Simulation summary

Compound; Space group; System; Method; Remark; Result
amorphous indium gallium zinc oxide with an atomic ratio of In:Ga:Zn = 2:1:1; -; O atom (bonded to 1 In and 3 Zn at 1.99 to 2.22 Å), sample 6, generated by quenching, no defect introduced; r2SCAN; "such values missed their lab check; a learned potential made the glass"; "C_Q(¹⁷O) -1.78 MHz; quadrupole asymmetry parameter η 0.47"
rutile phase of TiO2; -; (100) film at +2% biaxial strain, space group Pnn2, the ideal rutile cell's axes; r2SCAN+rVV10; "not checked against measurements; functionals disagree on how polar it is; the cell is polar, so this may be a frozen ferroelectric's response; undoped rutile TiO2 comes out much too soft"; ionic polarization calculated from formal charges 15.7 μC cm⁻²
wurtzite ZnO; P63mc; K on Zn's site, in its lowest form at each charge; HSEsol; not checked against measurements; "relaxation volume ΔV_rel of the -1 charge state, Fermi energy at the valence band edge 11.5 Å^3; relaxation volume of the defect with charge -1, electron chemical potential at the CBM 9.1 Å^3; gradient of formation energy against tensile biaxial strain, (001) plane, charge -1, p-type limit (E_F at VBM) -117 meV/%; formation energy change per unit tensile strain under [100] uniaxial stress, q = -1, E_F at the valence band maximum -32 meV/%"
TiCl(ads) on TiSi(210) (Si-term., b < c < a); -; -; optB88-vdW//rev-vdW-DF2; the same calculation in rev-vdW-DF2 missed its lab check; formation energy referenced to solid Ti and gas-phase HCl and H2 -1.47 eV
aluminum nitride; #186; I_1 stacking fault on (0001); r2SCAN; not checked against measurements; "fault energy per unit area 106 mJ/m²; unrelaxed fault energy 112 mJ/m²"
a free-standing (110) film of 2 cation layers cut from non-polar orthorhombic (Pbcn) HfO2; -; indexed on a 4.9 × 5.7 × 5.2 Å cell, bare; r2SCAN+rVV10; not checked against measurements; "specific surface energy (mean of both faces) 1.7 J/m2; energy with respect to the bulk monoclinic (P21/c) phase 1175.5 meV per cation; bulk energy difference ΔE, parent phase minus monoclinic (P21/c) phase 120.4 meV per cation; magnitude of the vacuum-level offset between the two faces 0.00 eV"
Ru(0001), with a full layer of H in fcc hollows; -; "F atom (in C2H2F3O2; bonded to C; one of 3 alike) of reacted CF3COOH (turned into C2H2F3O2 (with H from the slab, on Ru)), coverage 0.99 per nm²"; PBEsol ΔSCF on r2SCAN+rVV10 geometries; "not checked against measurements; other products may be lower"; F 1s binding energy shift relative to F bonded to C in gas-phase CF3COOH (work function of the adsorbate-free surface added) -1.81 eV
YSi; Cmcm; 0.2 at.% excess Si; r2SCAN + transition-state theory with r2SCAN vibrations; "this method missed its lab check on diffusion in compounds; a lower path may exist"; "local Arrhenius slope −k_B ∂ln D/∂(1/T) at 300 °C for net-transport, non-tracer D of Y along c 2.02 eV; log₁₀(D_c / cm² s⁻¹) for net Y transport at 100 °C (non-tracer) -32.6; log₁₀(D_c / cm² s⁻¹) for net Y transport at 300 °C (non-tracer) -23.1; log₁₀(D_c / cm² s⁻¹) for net Y transport at 400 °C (non-tracer) -20.5; pre-exponential factor of the net-transport (non-tracer) diffusion coefficient of Y along the c axis 4e-06 cm²/s; V_a of D_Y parallel to the c-axis (net-transport diffusivity, not tracer) 1.14 atomic volumes"
bare Si0.5Ge0.5(100), with buckled dimers (p(2×2)); -; "Cl atom (in Cl2HSi; bonded to Si; one of 2 alike) of reacted SiHCl3 (split into Cl2HSi (on Ge) and Cl (on Si)), coverage 0.82 per nm²"; r2SCAN+rVV10; "one random arrangement of the alloy; other products may be lower"; "Cl–Si bond length 2.06 angstrom; height relative to the topmost heavy atom of the surface before adsorption 1.5 angstrom"
gas-phase reaction AlH2(CH3CH(CH3)O) → AlH2(CH3) + CH3CHO; -; -; ωB97M-V//PBE0-D3(BJ); not checked against measurements; ΔH_rxn at 298 K 174.1 kJ/mol
amorphous In-Zn oxide (In:Zn = 1:1); -; "O atom (bonded to 2 In and 2 Zn; 2.63 Å from the defect) at an O vacancy (charge 0; the missing O was bonded to 4 In; nearest metals In at 1.9 Å, In at 2.1 Å, In at 2.2 Å, In at 2.4 Å and Zn at 3.5 Å)"; LAK on r2SCAN geometries; "such values missed their lab check; a learned potential made the glass; it may ionize in a larger cell"; C_Q(¹⁷O) -2.57 MHz
the gas-phase dissociation Ge(OEt)2 → Ge(OEt) + OEt; -; -; r2SCAN-D4//ωB97X-D3(BJ); "not checked against measurements; a structure keeps a stray imaginary mode"; energy required to break the bond at T = 0 K 3.75 eV
rhombohedral bismuth telluride; #166; Al interstitial (Al_i); r2SCAN+rVV10 with HSE06 band edges + a hydrogenic model with r2SCAN's band mass; "a lower state may be missing; spin-orbit coupling matters here, and is left out; this method missed its lab check"; "(+/0) thermodynamic transition level above the valence band edge 0.84 eV; (+/0) thermodynamic transition level below the conduction band edge 0.00 eV"
the gas-phase reaction Si(nBu)F3 → SiHF3 + C4H8; -; C4H8: 1-butene; transition-state theory on ωB97M(2)//PBE0-D3(BJ); not checked against measurements; "log10 k∞ (s⁻¹) at 200 °C -24.0; log10 k∞ (s⁻¹) at 300 °C -17.5; log10 k∞ (s⁻¹) at 400 °C -12.9"
reaction AlH(SiH3)(g) + e⁻ → AlH⁺(g) + SiH3(g) + 2e⁻; -; -; PBE0-D3(BJ)//ωB97X-D3(BJ); not checked against measurements; thermochemical reaction threshold ΔE(0 K) 9.81 eV
HCl on the fluorinated rutile GeO2(110) surface carrying 5.6 terminal and 5.6 bridging F atoms per nm²; -; 0.93 intact molecules per nm²; RPBE-D3//r2SCAN+rVV10; "not checked against measurements; depends on the slab's thickness"; energy of adsorption, negative when adsorption is favorable -0.23 eV